Simulation summary

rev-vdW-DF2 gives AlB5N6 [Amm2] (remark: doubtful) a hole mass (harmonic mean over directions) of 1.141 m_e.
DFT-PBEsol gives ordered Ga0.5Al0.5P0.5Sb0.5 [I212121] (+3.6% shear strain between [100] and [001]) a hole mass (harmonic mean over directions) of 0.149 m_e.
DFT (LDA) predicts that ordered K0.5Li0.5Ta0.5Nb0.5O3 [R3] (remark: doubtful) has a hole mass (harmonic mean over directions) of 1.875 m_e.
optB88-vdW gives ordered Mg0.5Cd0.5Sn0.5Ge0.5O3 [R3] (-3% biaxial strain in the (0001) plane) a hole mass (harmonic mean over directions) of 1.758 m_e.
Measurements on unstrained SiC (phase not stated) find a hole mass of 1 m_e (mean value). DFT-PBEsol predicts that 24R-SiC [R3m] (+1% biaxial strain in the (0001) plane) has a hole mass (harmonic mean over directions) of 0.614 m_e, an energy relative to the unstrained cell of 3.711 meV/atom and a mean in-plane stress, positive in tension of 5.709 GPa.
DFT-PBEsol predicts that ordered BeZn0.5Cd0.5O2 [Pm] (-0.5% uniaxial strain along [100]) (remark: doubtful) has a hole mass (harmonic mean over directions) of 0.959 m_e.
DFT-r2SCAN predicts that WSeO6 [P4mm] (remark: doubtful) has a hole mass (harmonic mean over directions) of 1.459 m_e.
DFT (LDA) gives YGaN2 [R-3m] a hole mass (harmonic mean over directions) of 0.703 m_e.
DFT-PBE gives Ba2AlNbO6 [P4/mmm] (remark: doubtful) a hole mass (harmonic mean over directions) of 1.371 m_e.
SCAN gives YScAl4N6 [Cm] (-0.75% biaxial strain in the (001) plane) a hole mass (harmonic mean over directions) of 0.508 m_e.
WC gives SnSi5 [P21/m] (+2% biaxial strain in the (001) plane) (remark: doubtful: the gap is so narrow that the bands may be inverted) a hole mass (harmonic mean over directions) of 0.227 m_e.
r²SCAN+rVV10 gives CaSnTi2O6 [Pmm2] a hole mass (harmonic mean over directions) of 1.216 m_e.